Calculated properties

| Crystal | Symmetry | Case | Method | Remark | Result |
|---|---|---|---|---|---|
| Ga2SiSe | Fdd2 | - | HSEsol | - | calculated band gap 1.7 eV |
| HfZrO4 | Pm | - | GGA-PBEsol | doubtful | effective mass of electrons 1.19 m_e |
| monoclinic Bi2Ba2O5 | #14 | at 3 GPa | N12 | - | directionally averaged hole effective mass (harmonic mean) 1.547 m_e |
| Gd2AgZn | P4/mmm | - | PBEsol+U | - | net magnetic moment μ 3.7 μB/atom |